Q: What does HISS give for Sn2AsTe [R-3m] (remark: doubtful)?
A: The mean Fermi velocity is 8.221 10⁵ m/s.

Task: estimate the MS2 result for CaTiPd2 [P4/mmm] (remark: doubtful).
Answer: mean Fermi velocity 3.446 10⁵ m/s

Q: What does HISS give for Zr3Mg [Pmmm] (using the Zr3Zn cell parameters) (remark: doubtful)?
A: The mean Fermi velocity is 3.404 10⁵ m/s.

Task: estimate the vdW-DF2 result for LaNi2Ge [R-3m].
Answer: mean Fermi velocity 4.083 10⁵ m/s

Task: estimate the SOGGA result for In2SnPb [I-4m2] (remark: doubtful).
Answer: mean Fermi velocity 9.837 10⁵ m/s

Task: estimate the optPBE-vdW result for BiSbAs2 [R3m] (remark: doubtful).
Answer: mean Fermi velocity 4.761 10⁵ m/s

Q: What does PBEsol give for LaScZn2 [Fm-3m]?
A: The mean Fermi velocity is 2.622 10⁵ m/s, the shear modulus (Hill average) is 26.70 GPa, the Young's modulus (Hill average) is 70.28 GPa, the elastic constant C11 is 86.85 GPa, the elastic constant C12 is 52.20 GPa and the elastic constant C44 is 35.67 GPa.

Q: What does r2SCAN give for B2 MnPd (-2% (110) biaxial strain) (remark: not the ground state; doubtful)?
A: The mean Fermi velocity is 6.009 10⁵ m/s and the energy relative to the unstrained cell is 5.866 meV/atom.

Q: What does r2SCAN+D3(BJ) give for Ba2LiCu [P4/mmm] (remark: doubtful)?
A: The mean Fermi velocity is 3.547 10⁵ m/s.

Q: What does r2SCAN give for YO [P63/mmc] (remark: doubtful)?
A: The mean Fermi velocity is 3.664 10⁵ m/s.

Q: What does r2SCAN give for PtNiCu2 [P4/mmm] (remark: doubtful)?
A: The mean Fermi velocity is 2.722 10⁵ m/s.

Task: estimate the HISS result for NiAs-type scandium monotelluride (remark: doubtful).
Answer: mean Fermi velocity 5.078 10⁵ m/s

Task: estimate the HSE06 result for IrPt [Pmma] (on the lattice of CoPt) (remark: doubtful).
Answer: mean Fermi velocity 4.129 10⁵ m/s

Q: What does mBEEF give for CaLa [P4/nmm] (remark: doubtful)?
A: The mean Fermi velocity is 1.938 10⁵ m/s.

Task: estimate the PBEsol result for HgCu [P-6m2] (remark: doubtful).
Answer: mean Fermi velocity 11.98 10⁵ m/s

Q: What does r2SCAN give for Sc2ZrMg [Pmmm]?
A: The mean Fermi velocity is 2.077 10⁵ m/s, the Drude plasma energy (mean over directions) is 3.442 eV and the resistivity times mean free path, ρλ (mean over directions) is 11.10 10⁻¹⁶ Ω m².

Task: estimate the LDA result for MoGeO2 [R-3m] (-1% axial strain in the [11-20] direction).
Answer: mean Fermi velocity 6.213 10⁵ m/s

Q: What does optB88-vdW give for Ta2MoGa [P4/mmm] (remark: doubtful)?
A: The mean Fermi velocity is 3.702 10⁵ m/s.

Q: What does vdW-DF3-opt1 give for InSb [P4/nmm] (remark: doubtful)?
A: The mean Fermi velocity is 6.155 10⁵ m/s.

Q: What does SG4 give for nickel trialuminide (NiAl3) [Pmmm] (remark: doubtful)?
A: The mean Fermi velocity is 7.251 10⁵ m/s.

Q: What does PBEsol give for InSc [P4/mmm] (remark: doubtful)?
A: The mean Fermi velocity is 2.911 10⁵ m/s.

Q: What does WC+SOC give for MgScZnPt [P4mm] (remark: doubtful)?
A: The mean Fermi velocity is 5.082 10⁵ m/s.

Q: What does PBEsol give for YGaAl2 [P4/mmm] (remark: doubtful)?
A: The mean Fermi velocity is 6.718 10⁵ m/s.

Q: What does LDA give for Pt2MgGa [P4/mmm] (remark: doubtful)?
A: The mean Fermi velocity is 8.231 10⁵ m/s.

Q: What does PBEsol give for MgMoRh2 [P4/mmm] (remark: doubtful)?
A: The mean Fermi velocity is 4.920 10⁵ m/s.

Q: What does rMS-RPBEl give for IrC [P63/mmc] (on the lattice of IrB) (remark: doubtful)?
A: The mean Fermi velocity is 3.371 10⁵ m/s.

Q: What does LDA give for Ta2ZnAl [I4/mmm] (using the Ta2AuAl cell parameters) (remark: doubtful)?
A: The mean Fermi velocity is 5.430 10⁵ m/s.

Task: estimate the MS2 result for Al2RuPd [Fm-3m] (remark: doubtful).
Answer: mean Fermi velocity 4.767 10⁵ m/s

Q: What does LDA give for PdAg [Pmmn] (remark: doubtful)?
A: The mean Fermi velocity is 3.740 10⁵ m/s.

Q: What does r2SCAN give for Mg2CoAg [P4/mmm] (using the Mg2PtAg cell parameters) (remark: doubtful)?
A: The mean Fermi velocity is 8.423 10⁵ m/s.

Q: What does LDA give for MgGa2 [P6/mmm] (remark: doubtful)?
A: The mean Fermi velocity is 12.16 10⁵ m/s.

Q: What does GAM give for MoPt2 [I4/mmm]?
A: The mean Fermi velocity is 1.956 10⁵ m/s, the Drude plasma energy (mean over directions) is 2.422 eV, the Drude plasma energy (in the basal plane) is 2.554 eV, the Drude plasma energy (along c) is 2.135 eV, the resistivity times mean free path, ρλ (mean over directions) is 26.15 10⁻¹⁶ Ω m² and the resistivity times mean free path, ρλ (in the basal plane) is 25.15 10⁻¹⁶ Ω m².